Computed values

Task: estimate the DD-r2SCANH result for MgHF in Cmmm.
Answer: computed band gap 7.56 eV

Task: estimate the r2SCAN-L result for MoRu₅ in Cmmm, #65.
Answer: computed band gap 0.00 eV

Task: estimate the DFT (LDA) result for WAlO₄ in C2/m, #12 (+2.4% biaxial strain in the (001) plane).
Answer: computed band gap 1.00 eV

Task: estimate the HSE06+D3(BJ) result for Mo2PtS6 in C2/m (at 6 GPa).
Answer: computed band gap 0.00 eV